Calculated properties

formula	symmetry	theory	E$_{f}$ [eV/atom]
Cu$_{2}$ZnSiTeSe$_{3}$	#8	r2SCANh	-0.47
Gd2CuO4	I4/mmm	r2SCAN+U	-2.95
Au$_{8}$GeS$_{6}$	#33	r2SCAN meta-GGA	-0.06
Sr3Zr2O7	Cmc21	r2SCAN meta-GGA	-3.48
Sc$_{8}$HfN$_{6}$	#148	r2SCAN meta-GGA	-1.73
Sc$_{2}$Zr$_{3}$C$_{4}$	#12	r2SCAN meta-GGA	-0.84
InGe$_{2}$Sb	#122	r2SCAN+rVV10	0.08
ordered Mg$_{0.5}$Zn$_{0.5}$Co$_{2}$	#216	r2SCAN meta-GGA	0.07